First-principles data

At the r2SCAN+rVV10 level, NiAs-type magnesium selenide shows a formation energy of -1.21 eV/atom. When MgSe (phase not stated) is measured, the formation enthalpy is -65.2 kcal/mol (298 K).
According to r2SCAN+rVV10, Gd2SnO4 (C2/c) has a formation energy of -3.05 eV/atom.
According to HSE06, tetragonal AlGaAg₂S₄ (I4̄, tetragonal) has a formation energy of -0.77 eV/atom.
At the r2SCAN+rVV10 level, YRu3P4 (P-1) (no spin) shows a formation energy of -0.88 eV/atom.
At the the RPA on formation and cohesion (on r2SCAN's orbitals) level, orthorhombic Si₂B₁₁P (Cmc2₁, orthorhombic) shows a cohesive energy by the RPA of 5.36 eV per atom and a formation energy by the RPA of -0.09 eV per atom.
At the r2SCAN+rVV10 level, ScIn5S4 (P21/m) shows a net magnetic moment of 0.00 μB/atom.
At the r2SCAN+rVV10 level, the (111) face of cubic Sn₅In₃Na₃ (P4̄3m, cubic) shows a surface energy of 0.58 J/m2.
At the r²SCAN level, orthorhombic MoNa₄O₄ (Cmcm, orthorhombic) shows a net magnetic moment of 0.00 μB/atom.